Computed values

Crystal  Symmetry  System  Method  Theoretical band gap [eV]
ZnInAsTe(11-20)  #160  10.7 Å slab  r2SCAN  1.14